tetragonal CdIn2SnAs4 (I-4) / r2SCAN+rVV10 / net magnetic moment: 0.00 μB per atom
cubic Mg24Zn7SnTe32 (P-43m) / HSEsol / net magnetic moment: 0.00 μB per atom
trigonal AgSb4Se7 (P-3m1) / r2SCAN+rVV10 / net magnetic moment: 0.00 μB per atom
monoclinic Bi12CuIn3O28 (C2) / r2SCAN (remark: the magnetic order is undecided) / net magnetic moment: 0.05 μB per atom